crystal  case  theory  remark  ground-state Bader charge of Ru [e]  q$_{Bader}$(Ru) with the core hole (hole charge included) [e]
Ru(0001), with a quarter layer of O in hcp hollows (2×2)  surface Ru atom (bonded to O and 9 Ru, and to Si of the adsorbate; 1.1 Å below the adsorbate-free surface's top heavy atom) beside the adsorbed product of the step Si2Cl6 → SiCl3* + SiCl3* (SiCl3 = trichlorosilyl), coverage 0.99 per nm²  r2SCAN on r2SCAN+rVV10 geometries  the product may have lower forms  -0.11  -0.41